Computed values

optPBE-vdW run on Ir3Si4 (No. 166) finished: D(E) averaged from about 0.2 eV below to about 0.2 eV above E_F = 0.295 states/eV per atom
rev-vdW-DF2 run on HfSTe (No. 166), P = 6 GPa finished: D(E) averaged from about 0.2 eV below to about 0.2 eV above E_F = 0.298 states/eV per atom
v2-sregTM run on Co5Ni (No. 65), +0.8% [100] uniaxial strain finished: D(E) averaged from about 0.2 eV below to about 0.2 eV above E_F = 1.038 states/eV per atom, spin polarization near E_F = -73.22 %, highest spin moment of any atom = 1.786 μ_B
rev-vdW-DF2 run on Sb2Ga2Se3Te3 (No. 10) finished: D(E) averaged from about 0.2 eV below to about 0.2 eV above E_F = 0.348 states/eV per atom
HSE06 run on LiScPdNi (No. 216) finished: D(E) averaged from about 0.2 eV below to about 0.2 eV above E_F = 0.374 states/eV per atom, mean Fermi speed = 7.095 10⁵ m/s
r2SCAN run on Heusler Ni2CuSn finished: D(E) averaged from about 0.2 eV below to about 0.2 eV above E_F = 0.518 states/eV per atom, mean Fermi speed = 6.494 10⁵ m/s
MS-PBEl run on CaPt2Al (No. 123) finished: D(E) averaged from about 0.2 eV below to about 0.2 eV above E_F = 0.393 states/eV per atom
PBEsol run on Sr2NiReO6 (Fm-3m) finished: D(E) averaged from about 0.2 eV below to about 0.2 eV above E_F = 0.591 states/eV per atom, spin polarization near E_F = 52.61 %, highest spin moment of any atom = 1.547 μ_B
LAK run on ScGe2 (No. 63) finished: D(E) averaged from about 0.2 eV below to about 0.2 eV above E_F = 0.364 states/eV per atom
HSE03 run on PtAgCu2 (No. 25) finished: D(E) averaged from about 0.2 eV below to about 0.2 eV above E_F = 0.258 states/eV per atom
vdW-DF run on La2V2Si3 (No. 12) finished: D(E) averaged from about 0.2 eV below to about 0.2 eV above E_F = 0.939 states/eV per atom
WC run on TiW2Ge2 (P4/mbm) finished: D(E) averaged from about 0.2 eV below to about 0.2 eV above E_F = 0.696 states/eV per atom
LDA run on Au3AgSn3 (No. 8) finished: D(E) averaged from about 0.2 eV below to about 0.2 eV above E_F = 0.375 states/eV per atom
PBEsol+D3 run on BaAgIn6 (No. 123) finished: D(E) averaged from about 0.2 eV below to about 0.2 eV above E_F = 0.291 states/eV per atom
r2SCAN run on MnFeZrGe2 (I-4m2), at 3 GPa finished: D(E) averaged from about 0.2 eV below to about 0.2 eV above E_F = 0.486 states/eV per atom, spin polarization near E_F = 40.75 %, highest spin moment of any atom = 2.856 μ_B
TASK run on VRh (No. 123), -1% [100] uniaxial strain finished: D(E) averaged from about 0.2 eV below to about 0.2 eV above E_F = 0.991 states/eV per atom, mean Fermi speed = 4.813 10⁵ m/s
LAK run on rock-salt TaC, -1.2% equibiaxial strain in (111) finished: D(E) averaged from about 0.2 eV below to about 0.2 eV above E_F = 0.287 states/eV per atom, mean Fermi speed = 10.47 10⁵ m/s, strain energy = 7.109 meV atom⁻¹, average in-plane stress (σ_xx + σ_yy)/2 (tensile > 0) = -8.339 GPa
optB88-vdW run on NiTi2Te4 (C2/m) finished: D(E) averaged from about 0.2 eV below to about 0.2 eV above E_F = 0.619 states/eV per atom
BEEF-vdW run on Ba2AgCd4Al3 (P-4m2) finished: D(E) averaged from about 0.2 eV below to about 0.2 eV above E_F = 0.553 states/eV per atom
LDA run on MgIn2 (No. 139), +4.5% uniaxial deformation along [110], cell otherwise fixed finished: D(E) averaged from about 0.2 eV below to about 0.2 eV above E_F = 0.436 states/eV per atom, mean Fermi speed = 11.17 10⁵ m/s, strain energy = 6.430 meV atom⁻¹, uniaxial stress (tension positive) = 2.362 GPa
LDA run on CuIr7 (No. 225) finished: D(E) averaged from about 0.2 eV below to about 0.2 eV above E_F = 1.353 states/eV per atom
r2SCAN+SOC run on LiYbAg2Sb2 (No. 164), (0001) plane strained biaxially by +3%, remaining dimensions unchanged (remark: doubtful: the average over energy may be far from the value at the Fermi level itself, and can even change the other way) finished: D(E) averaged from about 0.2 eV below to about 0.2 eV above E_F = 1.870 states/eV per atom
PBEsol+SOC run on B2 TiRu finished: D(E) averaged from about 0.2 eV below to about 0.2 eV above E_F = 0.262 states/eV per atom
PBEsol+SOC run on CoNi2Zn (No. 123) finished: D(E) averaged from about 0.2 eV below to about 0.2 eV above E_F = 1.352 states/eV per atom, highest spin moment of any atom = 1.497 μ_B, maximum absolute m_orb over all atomic sites = 0.110 μ_B
HSE06 run on GdLi2Au3 (P4/mmm) finished: D(E) averaged from about 0.2 eV below to about 0.2 eV above E_F = 0.354 states/eV per atom, spin polarization near E_F = 11.55 %, highest spin moment of any atom = 7.184 μ_B
HSE06 run on Ti5Mo (P-3m1) finished: D(E) averaged from about 0.2 eV below to about 0.2 eV above E_F = 1.181 states/eV per atom
AM05 run on TiMoIr2Co4 (No. 38) finished: D(E) averaged from about 0.2 eV below to about 0.2 eV above E_F = 0.835 states/eV per atom
optB88-vdW run on La3S4 (R-3m) finished: D(E) averaged from about 0.2 eV below to about 0.2 eV above E_F = 0.284 states/eV per atom
HSE06 run on Zn3NbAu4 (P4/mmm) finished: D(E) averaged from about 0.2 eV below to about 0.2 eV above E_F = 0.365 states/eV per atom, Voigt–Reuss–Hill shear modulus = 46.02 GPa, Young's modulus (Voigt–Reuss–Hill average) = 124.2 GPa, c11 = 200.8 GPa, c12 = 99.62 GPa, c13 = 120.2 GPa
HSE06 run on V5Pt (No. 12) finished: D(E) averaged from about 0.2 eV below to about 0.2 eV above E_F = 0.468 states/eV per atom, Voigt–Reuss–Hill shear modulus = 82.28 GPa, Young's modulus (Voigt–Reuss–Hill average) = 221.2 GPa, Hill-averaged Poisson ratio = 0.344, aggregate compressional wave velocity V_P = 6.067 km s⁻¹, polycrystalline transverse sound velocity = 2.958 km s⁻¹
LDA (VWN) run on Sc5IrIn4 (P4/mmm), +1% biaxial strain in the (001) plane finished: D(E) averaged from about 0.2 eV below to about 0.2 eV above E_F = 0.811 states/eV per atom
r2SCAN run on Zn2Pb2As3P (No. 5) finished: D(E) averaged from about 0.2 eV below to about 0.2 eV above E_F = 0.021 states/eV per atom